According to r2SCAN meta-GGA, S$_{4}$Y$_{2}$Zn thiospinel has a mean Bader charge (Y) of 2.03 e, a mean Bader charge (Zn) of 1.04 e and a mean Bader charge (S) of -1.27 e.

At the r2SCAN shifted to the HSE06 gap + spin-orbit coupling level, MoSe$_{4}$Te$_{2}$W$_{2}$ (P3m1) shows a refractive index at long wavelengths of 3.64, an electronic permittivity of 13.3, a refractive index at 589 nm of 4.19, a birefringence at long wavelengths of 0.797, a birefringence at 589 nm of 1.059 and an onset of direct absorption at 1 per μm of 1.29 eV.

According to r2SCAN meta-GGA, Al$_{2}$InS$_{6}$Sn (C2/c) has a states at Fermi level with spin-orbit coupling of 0.20 per eV per atom.

At the r2SCAN meta-GGA level, La2Mg16In (R3m) shows a volume of 25 Å³/atom.

According to r2SCAN meta-GGA, AsBF$_{10}$Sr (Pnma) has a distance to the next valence band of 0.00 eV.

According to r2SCAN meta-GGA, Ga$_{4}$LaPd$_{2}$Rh (R$\bar{3}$m) has a quadrupole coupling size (Pd) of 23.7 MHz and a highest NQR line (Pd) of 7.11 MHz.

According to r2SCAN meta-GGA, FeNi (C2/m) has a plasma frequency of 6.66 eV, a rms Fermi velocity of 5.56 ×10⁵ m/s, a resistivity times mean free path of 7.38 ×10⁻¹⁶ Ω m², a lowest plasma frequency of 5.55 eV, a highest plasma frequency of 7.24 eV and a resistivity times mean free path along best axis of 5.70 ×10⁻¹⁶ Ω m².

According to r2SCAN meta-GGA, Rh3PdPt3 (R-3) has a sizes of spin moments (with spin-orbit coupling, Rh) of 0.85 μB, a sizes of spin moments (with spin-orbit coupling, Pd) of 0.32 μB, a sizes of spin moments (with spin-orbit coupling, Pt) of 0.30 μB and a net spin moment (with spin-orbit coupling) of 3.67 μB per formula unit.

At the r2SCAN meta-GGA level, Ca3Cu4Si2 (C2/m) shows an elastic constant (C44) of 43.9 GPa, an elastic constant (C55) of 25.6 GPa, an elastic constant (C66) of 16.4 GPa, an elastic constant (C15) of -10.3 GPa, an elastic constant (C25) of -5.7 GPa and an elastic constant (C35) of 2.5 GPa.

According to r2SCAN+rVV10 shifted to the HSE06 gap, Dy1 P1 Se4 (P1̄) has a refractive index at 589 nm (at 20° from c) of 2.64, a refractive index at 589 nm (at 15° from b) of 2.77 and a refractive index at 589 nm (nearly perpendicular to the bc plane) of 2.90.

At the r2SCAN meta-GGA level, Ca$_{5}$Ge$_{8}$Ni$_{17}$ (Amm2) shows an elastic constant (C11) of 239 GPa, an elastic constant (C12) of 81.7 GPa, an elastic constant (C13) of 77.9 GPa, an elastic constant (C22) of 181 GPa, an elastic constant (C23) of 98.2 GPa and an elastic constant (C33) of 157 GPa.

According to r2SCAN+rVV10, Ba2ZnSb2 (Cmc21) has an energy above hull of 61 meV/atom, a cohesive energy of 3.36 eV/atom, a density of 5.39 g/cm³ and a formation energy with spin-orbit coupling of -1.016 eV/atom.

According to r2SCAN meta-GGA, BrPdSe$_{2}$ (P2/m) has a formation energy of -0.3 eV/atom.

At the r2SCAN meta-GGA level, CuIr$_{2}$Rh$_{2}$ (P$\bar{3}$m1) shows a states at the Fermi level of 1.36 per eV per atom.

According to r2SCAN meta-GGA, AlB$_{4}$Sc (Pbam) has a field gradient Vzz (Sc) of -1.11 ×10²¹ V/m², a field gradient's asymmetry (Sc) of 0.29, a quadrupole coupling size (Sc) of 5.91 MHz, a highest NQR line (Sc) of 1.26 MHz, a field gradient Vzz (Al) of 0.35 ×10²¹ V/m² and a field gradient's asymmetry (Al) of 0.36.

At the r2SCAN meta-GGA level, Ca$_{2}$O$_{5}$Te (P2$_{1}$/c) shows a mean Bader basin volume (Ca) of 12.0 Å³, a mean Bader basin volume (Te) of 8.6 Å³ and a mean Bader basin volume (O) of 14.5 Å³.

According to r2SCAN+rVV10 shifted to the HSE06 gap, K2CeCl8 (C2/m) has a refractive index at 589 nm (along b) of 1.68, a refractive index at 589 nm (at 23° from a) of 1.69 and a refractive index at 589 nm (at 48° from c) of 1.95.

According to r2SCAN meta-GGA, AgMg$_{2}$Zn (P4/mmm) has a volume of 18 Å³/atom.

At the r2SCAN+rVV10 level, CrSnTe$_{3}$ (P2$_{1}$/m) shows a log moment slope with log volume of 0.33 and a hydrostatic bulk modulus of 31.1 GPa.

At the r2SCAN meta-GGA level, Al$_{6}$LaY (R3m) shows a plasma frequency of 3.28 eV, a rms Fermi velocity of 4.82 ×10⁵ m/s, a resistivity times mean free path of 24.4 ×10⁻¹⁶ Ω m², a lowest plasma frequency of 2.99 eV, a highest plasma frequency of 3.81 eV and a resistivity times mean free path along best axis of 20.2 ×10⁻¹⁶ Ω m².

At the r2SCAN meta-GGA level, Co$_{2}$Si$_{7}$Zr$_{3}$ (P2/m) shows a colour CIELAB (L*) of 80, a colour CIELAB (a*) of 1, a colour CIELAB (b*) of 4 and a colour CIELAB (C*) of 4.

At the r2SCAN meta-GGA level, Al$_{5}$LiY$_{6}$ (Cmmm) shows a formation energy of -0.4 eV/atom.

At the r2SCAN meta-GGA level, ordered Hf$_{0.5}$Ti$_{0.5}$O$_{2}$ (I4$_{1}$/a) shows a mean Bader basin volume (Hf) of 9.5 Å³, a mean Bader basin volume (Ti) of 7.3 Å³ and a mean Bader basin volume (O) of 11.7 Å³.

At the r2SCAN+rVV10 level, Br$_{9}$C$_{2}$Pr$_{5}$ (P2$_{1}$/c) shows a mean Bader charge (Pr) of 1.88 e, a mean Bader charge (C) of -1.37 e and a mean Bader charge (Br) of -0.74 e.

At the r2SCAN meta-GGA level, Ba$_{2}$Ni$_{5}$Si$_{4}$ (C2/m) shows a unscreened plasma energy of free electrons of 3.03 eV, a least unscreened plasma energy over polarisations of 1.86 eV, a lowest plasmon of 12.28 eV, a plasmonic quality −ε1/ε2 at 633 nm of 0.13, a sunlight absorbed by an opaque piece of 48 % and a daylight through a 10 nm film of 39 %.

At the r2SCAN shifted to the HSE06 gap level, ReAlSi (P4/nmm) shows a refractive index at long wavelengths of 3.95, an electronic permittivity of 15.6, a refractive index at 589 nm of 4.41, a birefringence at long wavelengths of 0.237, a birefringence at 589 nm of 0.561 and an onset of direct absorption at 1 per μm of 1.66 eV.

According to r2SCAN meta-GGA, La3In2Ge (P-3m1) has an electrons per atom (filled shells, La 5d) of 2.2, a band centre from the Fermi level (filled shells, La 5d) of -2.09 eV, an electrons per atom (filled shells, La 4f) of 0.2, a band centre from the Fermi level (filled shells, La 4f) of -1.26 eV, an electrons per atom (filled shells, In 5s) of 1.2 and a band centre from the Fermi level (filled shells, In 5s) of -5.64 eV.

At the HSE06 hybrid DFT level, AlNaO$_{8}$W$_{2}$ (C2/c) shows a calculated least direct gap of 6.15 eV, a calculated band gap with spin-orbit coupling of 6.08 eV and a calculated least direct gap with spin-orbit coupling of 6.13 eV.

At the r2SCAN meta-GGA level, La3Ni7B2 (R-3m) shows a reflectance (450 nm) of 57 %, a reflectance (550 nm) of 55 %, a reflectance (633 nm) of 54 % and a reflectance (650 nm) of 55 %.

At the r2SCAN meta-GGA level, Cr$_{8}$Ta$_{3}$Ti (P3m1) shows a states at Fermi level with spin-orbit coupling of 0.67 per eV per atom and a cohesive energy with spin-orbit coupling of 4.53 eV/atom.

At the r2SCAN meta-GGA level, RhZr$_{2}$ (Pnma) shows a wavelength (dip in reflectance) of 450 nm and a reflectance (dip in reflectance) of 46 %.

At the r2SCAN meta-GGA level, BaMg$_{2}$Zn$_{3}$ (Cmcm) shows a colour CIELAB (L*) of 86, a colour CIELAB (a*) of 0.00, a colour CIELAB (b*) of 0.00 and a colour CIELAB (C*) of 0.00.